Computed values

α-cristobalite SiO<sub>2</sub>(101) slab bearing 4.9 single silanols (≡Si-OH) per square nanometer of surface, band of the O-H stretch of weakly hydrogen-bonded OH bonded to Hf and Si (one mode per cell) at the reacting site after the step O-Hf(OMe)3* + H2S → O-Hf(OMe)2(SH)* + MeOH (earlier: Hf(OMe)4 monomer binds at O-H and loses OMe as MeOH), slab model with a cell area of 1.6 nm² / PBEsol (remark: the product may have lower forms) / average bond length for the stretching mode: 0.995 angstrom
(0001)-oriented β-Si<sub>3</sub>N<sub>4</sub> with 6.0 NH<sub>2</sub> and 6.0 NH surface species per nm², band of the antisymmetric C-H stretch of CH2 bonded to C and N (mixed with the C-H stretch of CH3 bonded to N; one mode per cell) at the reacting site before the step N-Hf(NH2)(NEtMe)2* + NH3 → N-Hf(NH2)2(NEtMe)* + HNEtMe (earlier: Hf(NEtMe)4 binds at N-H and loses NEtMe as HNEtMe, then NH3 replaces the grafted group's NEtMe with NH2, releasing HNEtMe), slab model with a cell area of 1.5 nm² / r2SCAN+rVV10 / average bond length for the stretching mode: 1.106 angstrom / longitudinal interatomic force constant (Cartesian IFC) of the bond: 25.8 eV/Å² / contrib. of named motion to band: 71 %